- CdPbSr2Cl8 [P2/m, #10]: r2SCAN shifted to the HSE06 gap+SOC photon energy hν at the 1 per micron onset of direct absorption 4.50 eV, computed optical absorption onset relative to E_g 0.19 eV, photon energy hν at the 10 per micron onset of direct absorption 4.57 eV, linear absorption coefficient (direct transitions, 589 nm) 0.00 per μm, theoretical maximum power conversion efficiency of a 0.5 μm thick solar cell from direct absorption 0.0 %
- SnAl2O4F2 [Pnma, #62]: r2SCAN shifted to the HSE06 gap photon energy hν at the 1 per micron onset of direct absorption 5.04 eV, computed optical absorption onset relative to E_g 0.09 eV, photon energy hν at the 10 per micron onset of direct absorption 5.98 eV, linear absorption coefficient (direct transitions, 589 nm) 0.00 per μm, theoretical maximum power conversion efficiency of a 0.5 μm thick solar cell from direct absorption 0.0 %
- MoPb2NaF8 [P2/m, #10]: r2SCAN+U shifted to the HSE06 gap photon energy hν at the 1 per micron onset of direct absorption 4.00 eV, computed optical absorption onset relative to E_g 0.51 eV, photon energy hν at the 10 per micron onset of direct absorption 5.32 eV, linear absorption coefficient (direct transitions, 589 nm) 0.00 per μm, theoretical maximum power conversion efficiency of a 0.5 μm thick solar cell from direct absorption 0.1 %
- FeCoF4 [P21/c, #14]: r2SCAN+U shifted to the HSE06 gap photon energy hν at the 1 per micron onset of direct absorption 4.72 eV, computed optical absorption onset relative to E_g 1.03 eV, photon energy hν at the 10 per micron onset of direct absorption 6.54 eV, linear absorption coefficient (direct transitions, 589 nm) 0.00 per μm, theoretical maximum power conversion efficiency of a 0.5 μm thick solar cell from direct absorption 0.0 %
- Ba(SCN)Cl·H2O [Pnma, #62]: r2SCAN+rVV10 shifted to the HSE06 gap photon energy hν at the 1 per micron onset of direct absorption 6.21 eV, computed optical absorption onset relative to E_g 0.08 eV, photon energy hν at the 10 per micron onset of direct absorption 6.23 eV, linear absorption coefficient (direct transitions, 589 nm) 0.00 per μm, theoretical maximum power conversion efficiency of a 0.5 μm thick solar cell from direct absorption 0.0 %
- SrLi2GeO2S2 [C2, #5]: r2SCAN shifted to the HSE06 gap photon energy hν at the 1 per micron onset of direct absorption 4.78 eV, computed optical absorption onset relative to E_g 0.05 eV, photon energy hν at the 10 per micron onset of direct absorption 5.19 eV, linear absorption coefficient (direct transitions, 589 nm) 0.00 per μm, theoretical maximum power conversion efficiency of a 0.5 μm thick solar cell from direct absorption 0.0 %
- ZnCuCsS2 [Cmme, #67]: r2SCAN+rVV10 shifted to the HSE06 gap photon energy hν at the 1 per micron onset of direct absorption 3.48 eV, computed optical absorption onset relative to E_g 0.29 eV, photon energy hν at the 10 per micron onset of direct absorption 4.20 eV, linear absorption coefficient (direct transitions, 589 nm) 0.00 per μm, theoretical maximum power conversion efficiency of a 0.5 μm thick solar cell from direct absorption 1.6 %
- C14H8Br2 [C2/c]: r2SCAN+rVV10 shifted to the HSE06 gap photon energy hν at the 1 per micron onset of direct absorption 3.61 eV, computed optical absorption onset relative to E_g 0.05 eV, photon energy hν at the 10 per micron onset of direct absorption 3.66 eV, linear absorption coefficient (direct transitions, 589 nm) 0.00 per μm, theoretical maximum power conversion efficiency of a 0.5 μm thick solar cell from direct absorption 0.8 %